Computed values

CoPb (Pm-3m)
functional: DFT-PBEsol
density: 12.95 g cm⁻³
nearest-neighbor distance averaged over all atoms: 2.809 Å
cell length a: 3.244 Å
average distance from the Pb site to its 8 nearest neighbors: 2.809 Å

NbCrSi (P-62m)
functional: DFT-PBE
density: 6.814 g cm⁻³
nearest-neighbor distance averaged over all atoms: 2.480 Å
cell length a: 6.638 Å
lattice parameter c: 3.314 Å
average distance from the Cr site to its 4 nearest neighbors: 2.441 Å
observed: density = 6.6 g/cm³ (Fe2P type, direct density measurement), a = 6.597, c = 3.354 Å (Fe2P type)